Calculated properties

[r²SCAN] (103̄) monoclinic Rb₂Ta₂WTeO₁₂ surface in No. 12 (remark: may be polar): surface energy = 1.12 J/m²
[r²SCAN] Pb2AlTaO6 in Fm-3m, (110) surface: surface energy = 1.06 J/m²